Calculated properties

When CuSc$_2$InS$_4$ (R3m) is calculated with DFT-r2SCAN, the shear modulus is 32 GPa and the Young modulus is 82 GPa.

When Ga3Al5O12 (P1) is calculated with DFT-HSE06, the theoretical smallest valence-to-conduction band separation at the same k-point is 5.57 eV and the E$_{compound}$ − E$_{competing}$ phases is 7 meV atom⁻¹.

We ran DFT-r2SCAN on yttrium nickelate (Pbcm) and found that its ρ is 5.28 g/cm3, its E$_{compound}$ − E$_{competing}$ phases is 149 meV atom⁻¹ and its cohesive energy per atom is 5.83 eV atom⁻¹.

When MoPt2-type WPt$_2$ is calculated with r2SCAN, intrinsic part, bands filled at 300 K, the r2SCAN SHC is 105 ħ/e S/cm and the σ$_{SH}$ (r2SCAN, spin ∥ spin current) is 110 ħ/e S/cm.

When the (210) surface of Bi2SbAs (Fd-3m) is calculated with r2SCAN+rVV10 (remark: perhaps lowered by a distortion), the surface energy γ is 0.49 J/m2.

When Sr$_2$FeTiO$_6$ (Fm-3m) is calculated with DFT-r2SCAN, the ρ is 5.37 g/cm3, the E$_{compound}$ − E$_{competing}$ phases is 37 meV atom⁻¹, the cohesive energy per atom is 5.82 eV atom⁻¹ and the total DOS at the Fermi energy is 0.13 per eV per atom.

We ran DFT-r2SCAN on Sc$_2$ZrC$_4$ (P4/mmm) (spin-orbit: if heavy) and found that its ω$_{ln}$ is 39.0 meV, its clean-limit London penetration depth (r2SCAN, with any spin-orbit correction) is 52 nm, its intrinsic coherence length ξ$_0$ (r²SCAN, SOC-corrected where applicable) is 628 nm and its λ⟨ω²⟩ (r2SCAN, with any SOC correction) is 1132 meV².

We ran DFT-r2SCAN on ScTaB$_4$ (Pbam) and found that its formation energy is -0.67 eV atom⁻¹.

When Cu$_2$MgTiO$_4$ (C2/m) is calculated with r2SCAN+U, the formation energy is -2.22 eV atom⁻¹.

We ran r2SCAN+rVV10 on Ba$_5$Pd$_4$Cu$_4$ (Immm) and found that its net magnetic moment μ is 0.00 μ_B/atom.

When RbKMgCl4 (Pnma) is calculated with DFT-r2SCAN, the formation energy is -2.20 eV atom⁻¹.

We ran r2SCAN+D4 on Bi2Ge4Se7 (P-3) and found that its ρ is 6.09 g/cm3, its E$_{compound}$ − E$_{competing}$ phases is 11 meV atom⁻¹ and its total DOS at the Fermi energy is 0.04 per eV per atom.